{"formula": "Li2PdGa (110)", "sg": "F-43m", "case": "8.5 Å thick film", "xc": "GGA-PBEsol", "work function Φ [eV]": 3.93}
{"formula": "MoReS2Te2 (110)", "sg": "Imm2", "case": "15.1 Å thick film", "xc": "GGA-PBE", "work function Φ [eV]": 4.68}
{"formula": "Mn2PdNi", "case": "(110) thin film, thickness ≈ 8 Å, indices referred to the ordered cell", "xc": "GGA-PBEsol", "work function Φ [eV]": 4.63}
{"formula": "L10 iron platinum (101)", "sg": "P4/mmm", "case": "17.5 Å thick film", "xc": "GGA-PBE", "work function Φ [eV]": 4.94}
{"formula": "Fe2O3", "sg": "R-3c", "case": "(0001) surface, 4.4 Å film", "xc": "GGA-PBEsol", "remark": "doubtful", "work function Φ [eV]": 4.03, "lab value": "Fe2O3 (α, R-3c): work function = 5.4 eV (single crystal, (0001) face, polished and annealed)"}
{"formula": "CuO", "sg": "P42/mmc", "case": "(101) surface, 5.0 Å film", "xc": "GGA-PBE", "work function Φ [eV]": 5.06, "lab value": "CuO (tenorite, C2/c): work function = 5.3 eV"}
{"formula": "HfZrNbS6", "sg": "Cm", "case": "2D slab, 2L", "xc": "GGA-PBE", "work function Φ [eV]": 5.43}
{"formula": "ordered Mg0.75Cd0.25 (0001)", "sg": "P63/mmc", "case": "10.1 Å thick film", "xc": "GGA-PBE", "work function Φ [eV]": 3.83}
{"formula": "Ag2CuSn (100)", "sg": "Pmn21", "case": "4.6 Å thick film", "xc": "vdW-DF", "work function Φ [eV]": 4.33}
{"formula": "La2CCl (11-20)", "sg": "R-3m", "case": "5.7 Å thick film", "xc": "GGA-PBE", "work function Φ [eV]": 1.77}
{"formula": "C4Si", "sg": "R-3m", "case": "(10-11) surface, 9.5 Å film", "xc": "GGA-PBEsol", "work function Φ [eV]": 5.14}
{"formula": "B2 TiZn (110)", "sg": "Pm-3m", "case": "13.1 Å thick film", "xc": "GGA-PBEsol", "work function Φ [eV]": 4.64}
{"formula": "B2 GaCo (110)", "sg": "Pm-3m", "case": "4.1 Å thick film", "xc": "GGA-PBE", "work function Φ [eV]": 4.72}
{"formula": "PdNiSi (10-10)", "sg": "P-62m", "case": "21.2 Å thick film", "xc": "r2SCAN meta-GGA", "work function Φ [eV]": 4.74}
{"formula": "TiSTe", "sg": "P3m1", "case": "2D slab, 2L", "xc": "DFT-LDA", "remark": "doubtful", "work function Φ [eV]": 4.92}
{"formula": "Ni3Sn4", "sg": "C2/m", "case": "(110) surface, 3.8 Å film", "xc": "r2SCAN meta-GGA", "work function Φ [eV]": 4.49}